Simulation summary

1. sapphire (Al₂O₃), point defect In_Al, q = -2, In displaced from the lattice site after relaxation: r²SCAN on-site force constant of In (softest direction) 8.2 eV/Å², on-site force constant of In (intermediate direction) 18.9 eV/Å², on-site force constant of In (stiffest direction) 18.9 eV/Å²
2. monoclinic HfO₂ (P2₁/c), point defect In_Hf, charge state -1: r²SCAN on-site force constant of In (softest direction) 15.0 eV/Å², on-site force constant of In (intermediate direction) 17.9 eV/Å², on-site force constant of In (stiffest direction) 19.8 eV/Å²
3. AlN, point defect In_Al, electrically neutral: PBEsol on-site force constant of In (softest direction) 18.3 eV/Å², on-site force constant of In (intermediate direction) 20.1 eV/Å², on-site force constant of In (stiffest direction) 20.1 eV/Å²
4. diamond (C), point defect In_C, charge state -1: HSE06 (remark: from a small supercell, whose images affect the defect strongly) on-site force constant of In (in any direction) 48.7 eV/Å²
5. AlAs, point defect In_Al, electrically neutral: PBEsol on-site force constant of In (in any direction) 8.9 eV/Å²
6. alpha-Ga₂O₃ (R3̄c), point defect In_Ga, electrically neutral: HSE06 on-site force constant of In (softest direction) 17.8 eV/Å², on-site force constant of In (intermediate direction) 24.8 eV/Å², on-site force constant of In (stiffest direction) 24.8 eV/Å²
7. InN: HSE06 on-site force constant of In (softest direction) 14.2 eV/Å², on-site force constant of In (intermediate direction) 15.1 eV/Å², on-site force constant of In (stiffest direction) 15.1 eV/Å²
8. 4H-SiC, point defect In_C, 4H host, defect with net charge -1 on the hexagonal carbon lattice site: HSE06 (remark: from a small supercell, whose images affect the defect strongly) on-site force constant of In (softest direction) 24.3 eV/Å², on-site force constant of In (intermediate direction) 25.9 eV/Å², on-site force constant of In (stiffest direction) 25.9 eV/Å²
9. zinc blende AlP, point defect In_Al, electrically neutral: HSE06 on-site force constant of In (in any direction) 10.4 eV/Å²
10. zinc-blende GeSi (F-43m), In on Ge's site, ordered model, charge -1: r²SCAN on-site force constant of In (in any direction) 11.0 eV/Å²
11. cubic BAs, point defect In_B, electrically neutral: HSE06 (remark: from a small supercell, whose images affect the defect strongly) on-site force constant of In (in any direction) 18.3 eV/Å²
12. baddeleyite (ZrO₂), point defect In_Zr, charge state -1: r²SCAN on-site force constant of In (softest direction) 13.9 eV/Å², on-site force constant of In (intermediate direction) 16.8 eV/Å², on-site force constant of In (stiffest direction) 18.2 eV/Å²
13. AlSb, point defect In_Al, electrically neutral: HSE06 (remark: its small supercell probably lowers the symmetry) on-site force constant of In (in any direction) 7.9 eV/Å²
14. argutite (GeO₂), point defect In_Ge, charge state -1: HSE06 on-site force constant of In (softest direction) 17.8 eV/Å², on-site force constant of In (intermediate direction) 24.9 eV/Å², on-site force constant of In (stiffest direction) 36.9 eV/Å²